DFT results

formula  space group  system  method  remark  result
tetragonal In5Au2  I4/mmm  at p = 8 GPa  DFT-PBE  doubtful  density of states within about 0.2 eV of the Fermi level 0.393 states/eV per atom
rhombohedral SnMg2SiO6  R3  -  PBE+D3(BJ)  -  mean electron effective mass 0.38 m_e
monoclinic titanium tetrachloride  P2/c  (001) in-plane biaxial strain of -1.6%  DFT-r2SCAN  -  theoretical smallest direct gap 2.869 eV
FeSi-type ruthenium monosilicide  P213  -  DFT-PBE  -  shear modulus (Hill average) 100.6 GPa; Young's modulus (Hill average) 259.8 GPa; elastic constant C11 293.6 GPa; elastic constant C12 164.5 GPa; elastic constant C44 135.4 GPa
tetragonal MoCr2O9  P4/mmm  -  DFT-r2SCAN  -  density of states within about 0.4 eV of the Fermi level 0.467 states/eV per atom; spin polarisation near the Fermi level -1.94 %; largest spin moment on one atom 0.107 μB
trigonal ordered Ga0.5Al0.5N  P3m1  -  DFT-PBE  -  shear modulus (Hill average) 111.3 GPa; Young's modulus (Hill average) 277.8 GPa; energy relative to the Pmn21 structure 3.50 meV/atom; Poisson's ratio (Hill average) 0.248; Vickers hardness (empirical estimate) 16.81 GPa
hexagonal NiAg3Na3O4  P63mc  -  PBE+U  -  largest spin moment on one atom 1.970 μB
CoNi7Si4  P-3m1  at 15 GPa  DFT-PBE  -  volume 10.3 Å³/atom
orthorhombic Zn2MgS2Te  Imm2  -  HSE06@PBE  -  theoretical band gap 1.83 eV
orthorhombic lithium sulfate  Cmcm  -  DFT-PBEsol  -  hole mass (harmonic mean over directions) 2.243 m_e
tetragonal Hg2Ca3  P4/mbm  (110) in-plane biaxial strain of +0.75%  DFT-PBE  -  density of states within about 0.2 eV of the Fermi level 0.805 states/eV per atom; energy relative to the unstrained cell 0.545 meV/atom; mean in-plane stress, positive in tension 0.344 GPa
AlCu  R-3m  -1.2% uniaxial strain along [0001]  DFT-PBEsol  without LO-TO splitting  highest zone-center phonon frequency 318 cm-1